## LaYPd2 (Amm2)
DFT (PBEsol) results
magnetic moment: 0.00 μ_B/atom

## Be2InF7 (No. 4)
r2SCAN+rVV10 results
magnetic moment: 0.00 μ_B/atom

## Lu3Cu4Sn4 (No. 12)
r2SCAN meta-GGA results
magnetic moment: 0.00 μ_B/atom

## SrSnAs2 (No. 10)
r2SCAN+rVV10 results
magnetic moment: 0.00 μ_B/atom

## YNiAl (No. 189)
r2SCAN meta-GGA results
magnetic moment: 0.00 μ_B/atom

## Li2SrTiS4 (No. 121)
r2SCAN meta-GGA results
magnetic moment: 0.00 μ_B/atom

## CsIr2AsP (No. 107)
DFT (PBE) results
magnetic moment: 0.00 μ_B/atom

## PmIr3Si2 (Imma)
r2SCAN meta-GGA results
remark: 4f moments left out
magnetic moment: 0.00 μ_B/atom

## KLa2Th2Ni4 (No. 71)
r2SCAN+rVV10 results
magnetic moment: 0.00 μ_B/atom

## CuTcO4 (No. 82)
r2SCAN+rVV10 results
magnetic moment: 0.00 μ_B/atom

## LaPd2In (No. 225)
DFT (PBE) results
magnetic moment: 0.00 μ_B/atom

## NdYTe3 (No. 63)
r2SCAN meta-GGA results
remark: 4f moments left out
magnetic moment: 0.00 μ_B/atom